Simulation summary

MS2 gives a free-standing 2D crystal of Ge3H an E_vac − E_CBM of 3.91 eV.

SCAN predicts that a neutral Ti-on-Si antisite (next to 5 Si, 2 Ta and 3 Ti) in TiTa2Ge2Si4 (space group C2) (27-atom cell) has an average DOS within approximately ±0.4 eV of the Fermi level of 0.335 states/eV per atom.

PBEsol gives hexagonal ordered Mg0.5Zn0.5Se (space group P6_3mc, hexagonal) a directionally averaged hole effective mass (harmonic mean) of 0.330 mₑ.

r2SCAN predicts that orthorhombic nickel monosilicide (space group Pmmn, orthorhombic) has an average DOS within approximately ±0.2 eV of the Fermi level of 0.253 states/eV per atom and a ⟨v_F⟩ of 6.159 10⁵ m/s.

PBEsol gives the (010) surface plane of monoclinic Al2AsN (space group Cm, monoclinic) (8.9 Å film) a surface energy γ of 0.52 J/m2.

HSE06@PBE predicts that a sheet of HfZrS3Se (space group Cm) (1 layer) has an ionization potential of 6.50 eV.

PBE+D3(BJ) predicts that the (101) surface plane of tetragonal bismuth oxyselenide (space group I4/mmm, tetragonal) (7.5 Å film) (remark: doubtful: it includes the strain energy of another functional's geometry) has a surface energy γ of 0.66 J/m2.

PBE gives a free-standing 2D crystal of ordered Sn0.6Ge0.4S1.4Se0.6 (remark: doubtful) an ionization potential of 6.01 eV.

LAK predicts that the (11-20) surface plane of trigonal ordered Cd0.5Zn0.5S0.5Se0.5 (space group P3m1, trigonal) (8.1 Å film) has an E_vac − E_CBM of 3.66 eV.

PBEsol gives a film, in (110) orientation, of CoFe (about 8 Å thick, with Ti for the outermost Fe) a magnetic moment of 1.08 μB per atom.

PET-OMat-S (machine-learned potential) gives tetragonal CoPdNi (space group I4mm, tetragonal) (remark: without LO-TO splitting) a highest optical phonon frequency at Γ of 258 1/cm.

r2SCAN gives a film, in (001) orientation, of PtGa (about 8 Å thick, with In for the outermost Pt) a vacuum work function of 4.18 eV.